Simulation summary

| Compound | Functional | Remark | Harmonic free energy of adsorption at 10 Pa (200 °C) [eV] | Harmonic free energy of adsorption at 10 Pa (300 °C) [eV] | Harmonic free energy of adsorption at 10 Pa (400 °C) [eV] |
|---|---|---|---|---|---|
| Si-terminated MoSi₂(101̄1) slab (hexagonal bulk structure) with SiH₂Br₂ adsorbed | r2SCAN+rVV10//rev-vdW-DF2 | the same calculation in rev-vdW-DF2 missed its lab check on binding energies | 0.74 | 0.99 | 1.22 |
| HCHO on the Co/Si-terminated (110) surface of CoSi₂ | r2SCAN+rVV10//rev-vdW-DF2 | the same calculation in rev-vdW-DF2 missed its lab check on binding energies | -0.87 | -0.61 | -0.35 |
| CH₃C(CH₃)O adsorbed on the Mo (110) facet | r2SCAN+rVV10//rev-vdW-DF2 | the same calculation in rev-vdW-DF2 missed its lab check on binding energies | -0.78 | -0.49 | -0.21 |
| CH₃CH₂CH₂CH₃ on the Al/Sc-terminated (111) surface of Al₃Sc | r2SCAN+rVV10//rev-vdW-DF2 | the same calculation in rev-vdW-DF2 missed its lab check on binding energies | 0.71 | 0.93 | 1.16 |